Calculated properties

Task: estimate the DFT (PBEsol) result for InGaS₃(001) surface (C2/m, no. 12) (21.0 Å film).
Answer: vacuum work function 5.6 eV